Calculated properties

[PBEsol] Br8 Cd1 Cu4 Hg1 [Amm2] (remark: doubtful: the gap is so narrow that the bands may be inverted): effective mass of electrons = 0.14 m_e
[PBEsol] O4 Pb3 [P42/mbc], -3.6% uniaxial strain along [110], other dimensions held: effective mass of electrons = 0.34 m_e
[r2SCAN+rVV10] Pb2 S1 Se7 Sn6 [Cm], -2% biaxial strain in the (010) plane: effective mass of electrons = 0.19 m_e
[r2SCAN+D3(BJ)] C1 Se2 [P42/mnm] (remark: doubtful): effective mass of electrons = 1.07 m_e
[PBEsol] Rb2PdH6 [Fm-3m], -0.5% biaxial strain in the (001) plane (remark: doubtful): effective mass of electrons = 0.71 m_e
[PBEsol] Ge1 S4 Si1 [P1]: effective mass of electrons = 0.98 m_e
[PBEsol] Au2 S4 Si1 Zn1 [I-4]: effective mass of electrons = 0.12 m_e
[HSE06] Au1 Cs1 Se2 Zn1 [Cmme]: effective mass of electrons = 0.32 m_e
[LDA] Ca1 N6 [Fddd], -1.2% biaxial strain in the (100) plane: effective mass of electrons = 0.82 m_e
[r²SCAN] La1 P1 S1 [Pnma], +3% uniaxial strain along [100]: effective mass of electrons = 0.36 m_e
[HSE06+D3] trigonal Se [P3121]: effective mass of electrons = 0.35 m_e
[LDA] LuBr3 [P63/m]: effective mass of electrons = 0.95 m_e
[HISS] Al2 O5 Zr1 [Cmcm]: effective mass of electrons = 1.20 m_e
[SCAN+rVV10] Au1 O2 Rb5 Se1 [P4/mmm]: effective mass of electrons = 0.90 m_e
[LDA] B1 BaO, +4.5% shear strain between [001] and [110] (remark: doubtful): effective mass of electrons = 0.46 m_e; vs experimental value: unstrained BaO (phase not stated): electron mass = 0.86 m_e (500 to 700 K, polaron, Hall mobility)
[MS-B86bl] orthorhombic ZnSiN2 [Pna21], +1.5% shear strain between [001] and [100]: effective mass of electrons = 0.33 m_e